crystal; symmetry; method; remark; Y2O3–Lu2O3 mixing energy (R-3c endmembers as reference) [meV/atom]
YLuO3; R3c; PBE; doubtful: it includes the strain energy of another functional's geometry; -2.583